Calculated properties

Within HSE03, a (0001)-oriented ilmenite-type NiTiO₃ surface (slab thickness = 9.2 Å) is found to have a CBM depth below vacuum of 3.14 eV.
Within PBE+D3(BJ), a sheet of 3R-WS2 in R3m (1 layer) is found to have a CBM depth below vacuum of 3.73 eV.